DFT results

formula, space group, system, theory, remark, result
AuPTe2, "Pm, monoclinic", -, rev-vdW-DF2, -, electronic density of states near the Fermi level (within about 0.2 eV) 0.357 states/eV per atom; ⟨vF⟩ 5.819 10⁵ m/s; G_VRH 13.01 GPa; Hill-averaged Young's modulus 32.83 GPa; Poisson's ratio νH in the Hill approximation 0.262
D019 WCo3, P63/mmc, spins ferromagnetic, DFT-PBEsol, -, electronic density of states near the Fermi level (within about 0.2 eV) 0.757 states/eV per atom; spin polarisation of the electronic states near the Fermi level -3.59 %; maximum site-projected spin moment 0.305 μB
NbPt3, "Pm-3m, cubic", "+1.5% strain along the [001] axis, no transverse cell relaxation", r2SCAN+SOC, -, electronic density of states near the Fermi level (within about 0.2 eV) 1.324 states/eV per atom; ⟨vF⟩ 2.303 10⁵ m/s; energy relative to the unstrained structure 3.863 meV atom⁻¹; stress along the uniaxial loading direction (positive for tension) 5.140 GPa
ZrVMo2N4, "P3m1, trigonal", -, rSCAN, -, electronic density of states near the Fermi level (within about 0.2 eV) 0.461 states/eV per atom
Ba2HfTaO6, "P4/mmm, tetragonal", +2% (110) biaxial strain, LAK, -, electronic density of states near the Fermi level (within about 0.2 eV) 0.256 states/eV per atom
VTaCoSi2, "I-4m2, tetragonal", cell parameters taken from ZrTaCoSi2, DFT-r2SCAN, -, electronic density of states near the Fermi level (within about 0.2 eV) 0.672 states/eV per atom; spin polarisation of the electronic states near the Fermi level 11.49 %; maximum site-projected spin moment 2.403 μB
L10 VRh, -, +3.38% [110]/[001] shear strain, HISS, -, electronic density of states near the Fermi level (within about 0.2 eV) 0.724 states/eV per atom; ⟨vF⟩ 6.369 10⁵ m/s; energy relative to the unstrained structure 4.103 meV atom⁻¹; shear stress σs 3.279 GPa
Hf6IrGa2, "P-62m, hexagonal", pressurized to 8 GPa, DFT-PBEsol, -, electronic density of states near the Fermi level (within about 0.2 eV) 0.945 states/eV per atom
NbNi5Pd3, "Imm2, orthorhombic", -, DFT-PBEsol, -, electronic density of states near the Fermi level (within about 0.2 eV) 1.171 states/eV per atom; spin polarisation of the electronic states near the Fermi level -19.74 %; maximum site-projected spin moment 0.203 μB
CaCu3O4, "Cmmm, orthorhombic", uniaxial strain ∥ [010]: -1.5%, optB86b-vdW+SOC, -, electronic density of states near the Fermi level (within about 0.2 eV) 0.338 states/eV per atom; maximum site-projected spin moment 0.152 μB; magnitude of the largest atomic orbital magnetic moment 0.029 μB
PdNiInSb, "P4mm, tetragonal", -, M06-SX, -, electronic density of states near the Fermi level (within about 0.2 eV) 0.266 states/eV per atom; ⟨vF⟩ 8.742 10⁵ m/s
V2AuAl, I4/mmm, on the lattice of Ta2AuAl, vdW-DF3-opt1, -, electronic density of states near the Fermi level (within about 0.2 eV) 0.955 states/eV per atom; ⟨vF⟩ 2.704 10⁵ m/s
NiAgCu6, "Pmm2, orthorhombic", -1% (010) biaxial strain, SG4, -, electronic density of states near the Fermi level (within about 0.2 eV) 0.412 states/eV per atom
SrCu2O3, "Cmmm, orthorhombic", +1.2% [001]/[010] shear strain, MVS, -, electronic density of states near the Fermi level (within about 0.2 eV) 0.301 states/eV per atom
Sr2Ni3Sb4, P-4m2, -, DFT-PBEsol, -, electronic density of states near the Fermi level (within about 0.2 eV) 0.477 states/eV per atom
Rb2VBr5, I4mm, -2.4% uniaxial strain along [001], DFT (LDA), "doubtful: the average over energy may be far from the value at the Fermi level itself, and can even change the other way", electronic density of states near the Fermi level (within about 0.2 eV) 0.887 states/eV per atom
AgCu2Al4, "R-3m, rhombohedral", pressurized to 2 GPa, DFT-PBEsol, -, electronic density of states near the Fermi level (within about 0.2 eV) 0.285 states/eV per atom
In2Ga2BAs5, "R3m, rhombohedral", -1.5% (0001) biaxial strain, DFT-r2SCAN, -, electronic density of states near the Fermi level (within about 0.2 eV) 0.029 states/eV per atom; energy relative to the unstrained structure 4.806 meV atom⁻¹; mean in-plane normal stress in the tension-positive convention -2.231 GPa
VNb5Sn2, "P-4m2, tetragonal", -, TASK, "doubtful: the cells may differ in a second way, such as a distortion that only some of them made, so their differences needn't come from the stated change", electronic density of states near the Fermi level (within about 0.2 eV) 1.327 states/eV per atom
Sn2Cd2S3Te, P4mm, -, DFT-r2SCAN, -, electronic density of states near the Fermi level (within about 0.2 eV) 0.064 states/eV per atom
Ir7Cd, "Fm-3m, cubic", -, vdW-DF-cx, doubtful, electronic density of states near the Fermi level (within about 0.2 eV) 0.804 states/eV per atom
mercury(II) oxide (HgO), "Pm-3m, cubic", cell parameters taken from CdO, optPBE-vdW, -, electronic density of states near the Fermi level (within about 0.2 eV) 0.502 states/eV per atom; ⟨vF⟩ 1.826 10⁵ m/s
HfTi3N2, "P4mm, tetragonal", "+2.25% strain along the [001] axis, no transverse cell relaxation", DFT-HSE06, -, electronic density of states near the Fermi level (within about 0.2 eV) 0.342 states/eV per atom; energy relative to the unstrained structure 6.041 meV atom⁻¹; stress along the uniaxial loading direction (positive for tension) 6.462 GPa
ReCo3, "P63/mmc, hexagonal", -, MS1, doubtful, electronic density of states near the Fermi level (within about 0.2 eV) 0.795 states/eV per atom